Calculated properties

germanium–ruthenium neutral-atom pair in isolation, lowest electronic state found, unrestricted calculation by scalar-relativistic Hartree-Fock (remark: unlike r2SCAN's) → net number of unpaired spins (1.2 Å apart) 2, net number of unpaired spins (1.4 Å apart) 2
vanadium–rubidium neutral-atom pair in isolation, lowest electronic state found, unrestricted calculation by scalar-relativistic Hartree-Fock (remark: unlike r2SCAN's) → net number of unpaired spins (0.25 Å apart) 2, net number of unpaired spins (0.3 Å apart) 4, net number of unpaired spins (0.7 Å apart) 2, net number of unpaired spins (0.8 Å apart) 2, net number of unpaired spins (2 Å apart) 4, net number of unpaired spins (2.2 Å apart) 4
iodine–thallium neutral-atom pair in isolation, lowest electronic state found, unrestricted calculation by scalar-relativistic r²SCAN → net number of unpaired spins (0.9 Å apart) 0.00, net number of unpaired spins (1 Å apart) 0.00, net number of unpaired spins (1.1 Å apart) 0.00, net number of unpaired spins (1.2 Å apart) 0.00, net number of unpaired spins (1.3 Å apart) 0.00, net number of unpaired spins (1.4 Å apart) 0.00
fluorine–sulfur neutral-atom pair in isolation, lowest electronic state found, unrestricted calculation by scalar-relativistic r²SCAN → net number of unpaired spins (0.8 Å apart) 1, net number of unpaired spins (0.9 Å apart) 1, net number of unpaired spins (1 Å apart) 1, net number of unpaired spins (1.1 Å apart) 1, net number of unpaired spins (1.2 Å apart) 1, net number of unpaired spins (1.3 Å apart) 1